Formula  Symmetry  Method  Bulk modulus [GPa]
orthorhombic Fe5Sn  #65  PET-OMat-S (machine-learned potential)  118